{"formula": "KNp2Te6", "sg": "Immm", "case": "+3% biaxial strain in the (001) plane", "xc": "GGA-PBEsol", "longest distance from Np to its first shell of neighbours [Å]": 3.217, "strain normal to the (001) plane [%]": -3.398}